DFT results

Q: What does r2SCAN molecular dynamics give for the recoil ejection of MoH from the surface of initially bare Mo(110), then modified (added H: 10.7 per nm²) (kick along the outward normal to the group MoH as a whole with ligands that it shared with its neighbours, which has 10 Mo-Mo, 2 Mo-H and 2 H-Mo bonds to the surface and whose Mo lies 1.06 Å below the highest atom, 0.84 nm² cell at 0 K) (remark: not checked against measurements)?
A: The estimated outward kinetic energy of the ejected Mo atom after a recoil of 8.915 eV is 0.44 eV and the estimated outward kinetic energy of the ejected Mo atom after a recoil of 12.37 eV is 4.13 eV.